DFT results

| formula | space group | case | method | remark | result |
|---|---|---|---|---|---|
| PbGe3 | #186 | Sb_Pb center, 1 of 8 replaced | GGA-PBE | - | mean density of states in a window of roughly ±0.4 eV centred on E_F 0.196 states/eV per atom |
| HfTaNbC3 | #107 | W_Nb center, 1 of 5 replaced | r2SCAN meta-GGA | - | mean density of states in a window of roughly ±0.4 eV centred on E_F 0.304 states/eV per atom |
| antiperovskite Sc3InN | Pm-3m | - | GGA-PBEsol | - | mean density of states in a window of roughly ±0.4 eV centred on E_F 0.441 states/eV per atom |
| Ba2HfRuO6 | #123 | F_O center (next to 2 Ru), with 8.33% fluorine | GGA-PBEsol | not the ground state | mean density of states in a window of roughly ±0.4 eV centred on E_F 0.310 states/eV per atom |
| InB3P2Sb2 | Pm | Se substituting for Sb (3-fold site), 25% Se | r²SCAN+rVV10 | - | mean density of states in a window of roughly ±0.4 eV centred on E_F 0.224 states/eV per atom |
| Ru6Ga5Al | #47 | neutral V_Ga center (site 2 of 3), calculated in a cell of 24 atoms | GGA-PBE | - | mean density of states in a window of roughly ±0.4 eV centred on E_F 1.006 states/eV per atom |
| MoVS4 | #187 | neutral Vac_S center (next to 3 V), calculated in a cell of 24 atoms | GGA-PBE | - | mean density of states in a window of roughly ±0.4 eV centred on E_F 0.241 states/eV per atom; net μ_spin per cell 0.000 μB; maximum local spin moment 0.001 μB |
| A15 Mo3Pt | - | neutral Pt_Mo center, calculated in a cell of 32 atoms | SCAN | - | mean density of states in a window of roughly ±0.4 eV centred on E_F 0.862 states/eV per atom |